Calculated properties

1. BaCuSn$_{2}$ in Cmcm, #63: r²SCAN N(E) within ~0.2 eV of E$_{F}$ 0.401 states/eV per atom
2. AuSnBi2 in Pmmn, (100) surface, 3.9 Å film: optB88-vdW (remark: doubtful) N(E) within ~0.2 eV of E$_{F}$ 0.518 states/eV per atom